Simulation summary

Q: What does PBEsol on HSE06 geometries give for a Si_Ge-N_O pair in rutile germanium dioxide (q = 0, S = 1/2, approximately C_2v symmetry)?
A: The sum of Ge atomic spin populations is -0.01 electrons, the sum of N atomic spin populations is 0.79 electrons, the sum of O atomic spin populations is 0.23 electrons and the sum of Si atomic spin populations is -0.01 electrons.